First-principles data

formula & space group & system & functional & result \\
\hline
Ca3Pd4Si4 & Immm & - & r2SCAN & bulk modulus 95 GPa \\
FeGaGe & Fddd & u: 7.1, j: 0.4, double counting: fixed, bands: r2scan, kelvin: 600 & r2SCAN+DMFT at 600 K with U = 7.1 eV, J = 0.4 eV and a fixed double counting & magnetic ions' share of the states at the poorer edge of the gap by DMFT, taken as 0 if there is no gap or a wide band sets it 0.00 % \\
triclinic disilver dichromate (Ag2Cr2O7) & #2 & - & r2SCAN & net magnetic moment 0.00 μB/atom \\
monoclinic CsNbSBr4 & #5 & - & r2SCAN+rVV10 & formation energy -1.36 eV/atom \\